1. monoclinic Ni₄Y₃La (space group Cm): r2SCAN meta-GGA average bond length from La to its 7 closest atoms 2.936 Å, average bond length from Y to its 7 closest atoms 2.912 Å